DFT results

DFT (PBE) run on PdPtAs (space group P6̄2m) finished: atomic volume = 16.4 Å3/atom
r2SCAN meta-GGA run on HgSeO₂F (space group P1̄) finished: density = 5.31 g/cm3, energy relative to the most stable decomposition products = 3 meV atom⁻¹, cohesive energy of the solid = 2.87 eV per atom
HSE06 hybrid DFT run on CsHS₂O₇ (space group P1̄) finished: computed band-gap energy = 7.49 eV
r2SCAN meta-GGA run on PrDyO₂Te (space group P4/nmm) finished: atomic volume = 20.5 Å3/atom